Computed values

1. F–Si(100)(2×1) with one Si–F bond per dimer atom, surface Si atom (bonded to F and 3 Si, and to N of the adsorbate; 1.3 Å below the adsorbate-free surface's top heavy atom) beside intact adsorbed N2H4, coverage 0.85 per nm²: r2SCAN+rVV10 internuclear distance of the silicon-fluorine bond 1.64 Å, min. Si-Si bond distance 2.37 Å, largest bond length d(Si–Si) 2.49 Å, surface–adsorbate Si–N bond length 2.09 Å
2. clean Si-Co-Si trilayer-terminated CoSi2(111), Si atom (bonded to 2 F, and to Co and Si of the surface) of intact adsorbed SiF2, coverage 0.91 per nm²: r2SCAN+rVV10 internuclear distance of the silicon-fluorine bond 1.59 Å, length of the Si-Co bond to the substrate 2.16 Å, silicon–silicon bond length to the surface 2.40 Å, height relative to the topmost heavy atom of the surface before adsorption 1.6 Å
3. clean Ru(0001), Si atom (in C2H6FSi; bonded to F and 2 C, and to Ru of the surface) of reacted SiMe3F (split into C2H6FSi (on Ru) and CH3 (on Ru)), coverage 0.99 per nm²: r2SCAN+rVV10 (remark: other products may be lower) internuclear distance of the silicon-fluorine bond 1.68 Å, internuclear distance of the silicon-carbon bond 1.88 Å, length of the Si-Ru bond to the substrate 2.43 Å, height relative to the topmost heavy atom of the surface before adsorption 2.3 Å
4. gaseous silicon tetrafluoride (SiF4), Si atom (bonded to 4 F), isolated molecule: r2SCAN+rVV10 internuclear distance of the silicon-fluorine bond 1.56 Å